Simulation summary

crystal  case  theory  remark  result
m-HfO2  H–O defect pair (H(i)–O(i)), most stable geometry for each charge state  DD-r2SCAN  not checked against measurements  transition level above valence band (+1/-1) 2.45 eV; pressure coefficient of the transition level's height above the valence band (+1/-1) 11 meV/GPa; pressure coefficient of the transition level's depth below the conduction band (+1/-1) -3 meV/GPa
the gas-phase dissociative electron attachment e⁻ + C2HF3 → CHF=CF + F⁻  parent molecule: trifluoroethylene  CCSD(T)//ωB97X-D3(BJ)  not checked against measurements  thermochemical threshold energy at 0 K 2.11 eV